- HfSnS2Se2 in P3m1, biaxially strained by -1.5% in the (0001) plane: PBE+D3(BJ) hole mass (harmonic mean over directions) 0.340 m_e, energy relative to the unstrained cell 5.073 meV/atom, mean in-plane stress, positive in tension -2.305 GPa
- Ca2TiSnO6 in P4/mmm: PW91 (remark: doubtful) electron effective mass 0.67 m_e
- SrBiCuSe3 in Cmcm: DFT (PBE) electron effective mass 0.27 m_e
- Ca3AsSb in Pm-3m, uniaxially strained by +1.2% along [110]: PBE0 calculated smallest direct gap 1.593 eV
- ZrSeTe, sheet: hybrid DFT (HSE06) (remark: doubtful) electron affinity 5.13 eV
- FeCrSiGe in P21, biaxially strained by +1% in the (100) plane: WC magnetic moment 0.32 μB/atom
- PbGeSi4N8 in Pm: DFT (r2SCAN) hole mass (harmonic mean over directions) 1.500 m_e
- ordered ZnS0.5Se0.5 in P3m1, uniaxially strained by -1.5% along [11-20]: DFT (r2SCAN) calculated band gap 1.94 eV
- PdSeS in Pca21, biaxially strained by +1% in the (001) plane: rev-vdW-DF2 volume 20.1 Å³/atom
- Sr2ZrTiO6 in Fm-3m: DFT (PBEsol) calculated band gap 2.41 eV
- NbPt3S6Se2 in P2/m, P = 8 GPa: PBE+D3(BJ) volume 16.6 Å³/atom
- B2 TiCo: DFT (PBE) (remark: doubtful) density of states within about 0.2 eV of the Fermi level 1.418 states/eV per atom, mean Fermi velocity 3.116 10⁵ m/s
- TiNb in P3m1: PET-OMat-S (machine-learned potential) volume 18.1 Å³/atom
- Lu5Cr2B2C5 in Cmmm: DFT (PBE) volume 13.6 Å³/atom
- Mo2S3Se in P21/m, +2.4% biaxial strain in the (001) plane: PET-OMat-S+D3(BJ) (machine-learned potential) volume 18.7 Å³/atom
- Ca3VO4 in Pm-3m: DFT (r2SCAN) formation energy -2.90 eV/atom